Ti substituting for Co at the coincidence interface of Si-terminated CoSi2(111) with Si-terminated 3C-SiC(111), substituting on the most compressed Co site, one solute atom per 1.10 nm², matched at 9:13 surface cells, rotated by 13.9°, SiC strained by 1.5% and 1.5%; DFT (r2SCAN) (remark: not checked against measurements; an idealized interface, with no sites tried inside the SiC; may depend strongly on the coverage); segregation energy from its most stable form, off the lattice sites beside an empty Co site, in bulk CoSi2 (negative if bound) 0.80 eV